r²SCAN on r²SCAN+rVV10 geometries run on a free-standing (001) film of 8 cation layers cut from polar orthorhombic (Pca21) Hf0.5Zr0.5O2, polar axis c, Hf and Zr in alternate planes, with 2 H2O taken up on each face and 1 × (H⁺ taken off on the positive face and H⁺ added on the negative face) per 26 Å² cell (remark: not checked against measurements; sensitive to the arrangement of H) finished: vacuum level (VL) offset of the +P face with respect to the −P face = 0.70 eV